When thiophene adsorbed on bare W(110) (coverage 0.88 per nm², intact) is calculated with r²SCAN+rVV10 (remark: at best metastable, as a reacted form is lower in r2SCAN+rVV10), the minimum C-W distance between adsorbate C and surface W is 2.16 Å, the minimum S-W distance between adsorbate S and surface W is 2.47 Å, the largest change in C-C bond length on adsorption is 0.111 Å and the maximum change in S–C bond length upon adsorption is 0.100 Å.